Compound; Symmetry; Case; Theory; Height above the unrelaxed step edge [Å]; Offset from the unrelaxed step edge towards the lower terrace [Å]; Shortest P-Cu distance [Å]
Cu; Fm-3m, cubic; P adatom on the (111) surface, non-reconstructed (332) vicinal, 11.7 Å terraces between close-packed type-B steps with triangular microfacets, P binding to 1 Cu on the step edge, 1 in the terrace and 2 at the step bottom, P–P spacing 7.6 Å along the step; DFT (PBEsol); -0.32; 1.87; 2.15